First-principles data

Formula & Symmetry & Case & Method & Result \\
\hline
Cs$_{4}$PtO$_{4}$ & C2/m & (001) plane strained biaxially by +1.5% & r²SCAN & density of states within about 0.2 eV of the Fermi level 1.267 states/eV per atom; energy relative to the unstrained cell 2.201 meV/atom; mean in-plane stress, positive in tension 0.953 GPa \\
MnFeGe & P6$_{3}$/mmc & - & OFR2 & density of states within about 0.2 eV of the Fermi level 0.593 states/eV per atom; spin polarisation near the Fermi level -2.24 %; largest spin moment on one atom 2.553 μB \\